Computed values

HSE06@PBE gives a nanosheet of PbI₂ (biaxially strained in plane by +1%) a computed E_g^dir of 3.543 eV.